Computed values

LaYCd₂ (Fm3̄m, no. 225) by PET-OMat-S (machine-learned potential) => shear modulus (Hill average) 17.76 GPa, Young's modulus (Hill average) 47.13 GPa, elastic constant C11 56.65 GPa, elastic constant C12 39.63 GPa, elastic constant C44 28.93 GPa, Poisson's ratio (Hill average) 0.327
YTiB₄ (Pmma, no. 51), 2/2 SL by PET-OMat-S (machine-learned potential) => shear modulus (Hill average) 173.3 GPa, Young's modulus (Hill average) 395.4 GPa, Poisson's ratio (Hill average) 0.141, longitudinal speed of sound in a polycrystal 9.270 km/s, transverse speed of sound in a polycrystal 5.994 km/s, elastic Debye temperature 899.2 K
HfZrPt₂S₆Se₂ (Cm, no. 8) by PET-OMAD-S+D3(BJ) (machine-learned potential) => shear modulus (Hill average) 35.83 GPa, Young's modulus (Hill average) 88.71 GPa, highest zone-centre vibration of the computed cell 333.5 cm⁻¹, energy of mixing from ZrPtS3Se and HfPtS3Se in the P3m1 structure 0.071 meV/atom, Poisson's ratio (Hill average) 0.238
Sr3In2O5Se (P4/mmm) by PBEsol => shear modulus (Hill average) 26.50 GPa, Young's modulus (Hill average) 72.02 GPa, elastic constant C11 150.4 GPa, elastic constant C12 114.8 GPa, elastic constant C13 49.15 GPa
ScSbSe (I4/mmm, no. 139) by HSE06 => shear modulus (Hill average) 34.98 GPa, Young's modulus (Hill average) 91.21 GPa, elastic constant C11 136.5 GPa, elastic constant C12 83.99 GPa, elastic constant C13 24.82 GPa, elastic constant C33 160.2 GPa
Au3Pd2In (P-6m2) by PET-OMat-S (machine-learned potential) => shear modulus (Hill average) 22.37 GPa, Young's modulus (Hill average) 63.20 GPa, elastic constant C11 126.9 GPa, elastic constant C12 104.6 GPa, elastic constant C13 113.7 GPa, elastic constant C33 209.3 GPa
Ti4GeC2S (P-6m2) by PET-OMat-S (machine-learned potential) => shear modulus (Hill average) 112.5 GPa, Young's modulus (Hill average) 273.9 GPa, elastic constant C11 297.7 GPa, elastic constant C12 92.09 GPa, elastic constant C13 94.22 GPa, elastic constant C33 299.2 GPa
TiMoS4 (R3m) by GFN1-xTB (tight binding) (remark: doubtful: it relaxed to a cell whose proportions differ from the given one's by over 8%) => shear modulus (Hill average) 20.26 GPa, Young's modulus (Hill average) 54.03 GPa, elastic constant C11 141.5 GPa, elastic constant C12 50.52 GPa, elastic constant C13 15.72 GPa
ZrSiO4 (I41/amd) by PET-OMAD-S (machine-learned potential) => shear modulus (Hill average) 99.40 GPa, Young's modulus (Hill average) 257.9 GPa, elastic constant C11 389.8 GPa, elastic constant C12 63.05 GPa, elastic constant C13 144.3 GPa, elastic constant C33 448.8 GPa; vs experiment: shear modulus = 108.92 GPa (zircon, single crystal, 298 K, Hill average from single-crystal elastic constants, ultrasonic pulse), Young's modulus = 206 GPa (zircon), C11 = 423.7 GPa (zircon, single crystal), C12 = 70.3 GPa (zircon, single crystal, set iii of three), C13 = 154 GPa (zircon), C33 = 489.3 GPa (zircon, single crystal, 298 K, nonmetamict)
Ga₂AlB₂Sb₅ (Cm, no. 8) by MACE-MPA-0 (machine-learned potential) => shear modulus (Hill average) 26.03 GPa, Young's modulus (Hill average) 68.37 GPa, Poisson's ratio (Hill average) 0.313, Vickers hardness (empirical estimate) 3.930 GPa, longitudinal speed of sound in a polycrystal 4.218 km/s, transverse speed of sound in a polycrystal 2.200 km/s
YScAu2Ge2 (P3m1) by PBEsol => shear modulus (Hill average) 53.08 GPa, Young's modulus (Hill average) 137.1 GPa, elastic constant C11 199.7 GPa, elastic constant C12 109.0 GPa, elastic constant C13 62.55 GPa, elastic constant C33 145.8 GPa
Cd₂Hg₂SeTe₃ (P3m1, no. 156) by PBEsol => shear modulus (Hill average) 13.22 GPa, Young's modulus (Hill average) 35.97 GPa, elastic constant C11 61.30 GPa, elastic constant C12 36.67 GPa, elastic constant C13 29.29 GPa, elastic constant C33 73.03 GPa
Sr2Si3GeO10 (P-1) by PBEsol => shear modulus (Hill average) 72.76 GPa, Young's modulus (Hill average) 183.1 GPa, Poisson's ratio (Hill average) 0.259, longitudinal speed of sound in a polycrystal 6.920 km/s, transverse speed of sound in a polycrystal 3.949 km/s
Sc₂Au₂CuAg (I4/mmm, no. 139) by PET-MAD-S 1.6 (machine-learned potential) => shear modulus (Hill average) 41.52 GPa, Young's modulus (Hill average) 110.2 GPa, highest zone-centre vibration of the computed cell 240.4 cm⁻¹, energy of mixing from ScAuAg and ScAuCu in the P4/mmm structure 13.16 meV/atom, Poisson's ratio (Hill average) 0.327, longitudinal speed of sound in a polycrystal 3.969 km/s
Na₂SnTeO₆ (R3, no. 146) by SevenNet-l3i5 (machine-learned potential) => shear modulus (Hill average) 30.37 GPa, Young's modulus (Hill average) 79.16 GPa, elastic constant C11 180.3 GPa, elastic constant C12 84.62 GPa, elastic constant C13 21.91 GPa, elastic constant C33 73.75 GPa
Ni₂CuIn (P4/mmm, no. 123) by SevenNet-l3i5 (machine-learned potential) => shear modulus (Hill average) 48.11 GPa, Young's modulus (Hill average) 130.0 GPa, elastic constant C11 194.7 GPa, elastic constant C12 124.4 GPa, elastic constant C13 125.3 GPa, elastic constant C33 170.9 GPa